- Ba3ZrTi2O9 [P4/mmm], +3% biaxial strain in the (100) plane: PBEsol m_e* 0.65 m0
- CGe4Si7 [Cm]: r²SCAN theoretical band gap 0.0 eV
- Sn3SiC4 [P-43m, cubic]: PBE+D3 ΔH_f 0.7 eV atom⁻¹
- BaPbV2O6 [P-6m2]: LDA (remark: doubtful: it includes the strain energy of another functional's geometry) ΔH_f -2.6 eV atom⁻¹